Formula	Space group	System	Method	Incompressibility [GPa]	lab value
Y3Li2NaS6	C2/m	-	PET-OMat-S (machine-learned potential)	46	-
beta-cristobalite SiO2	I-42d	-	MACE-MPA-0 (machine-learned potential)	25	SiO2 (amorphous, fused quartz): bulk modulus = 36.5 GPa
In2AlNAs2	Imm2	-	PBEsol	80	-
PbNi6Ti	P4/mmm	-	r²SCAN	184	-
BiCuAg	I4/mmm	-	PET-MAD-S 1.6 (machine-learned potential)	73	-
InPS2Se2	P1	-	rev-vdW-DF2	24	-
Pt4Pd2Co	R3m	-	MACE-MPA-0 (machine-learned potential)	219	-
CoRh3Sb4S4	R3	-	PET-OMat-S (machine-learned potential)	120	-
YGdSb2	R-3m	-	PET-OMat-S (machine-learned potential)	55	-
GdLa6Se8	Fm-3m	-	PET-OMat-S (machine-learned potential)	57	-
Ti7Te	Fm-3m	on the lattice of Zr7Te	MACE-MPA-0 (machine-learned potential)	14	-
Ir5NiCr2	I4/mmm	-	PBEsol	324	-
B6P3AsSb2	P3m1	-	r²SCAN	136	-
AlCu2Nb	Fm-3m	-	PET-OMat-S (machine-learned potential)	148	-
Cu2Ga2Sr3O5Se2	I4/mmm	-	SevenNet-l3i5 (machine-learned potential)	83	-
Pd9MnV2	P4/mmm	-	r²SCAN	172	-
GeHfO3	R3m	-	MACE-MPA-0 (machine-learned potential)	117	-
Hf2Nb2Ge3	R-3m	-	MACE-MPA-0 (machine-learned potential)	115	-
InZr2Te4	P2/m	-	PBEsol	29	-
CoAl2	Fm-3m	-	LDA	132	-
ScZn2PN4	I-4	-	PBEsol	175	-
Au3V	Pm-3m	on the lattice of VRh3	PET-OMat-S (machine-learned potential)	477	-
Ni6HfGe6	P6/mmm	-	PBEsol	172	-
ZrAg2MgSe4	I-4	-	r²SCAN	49	-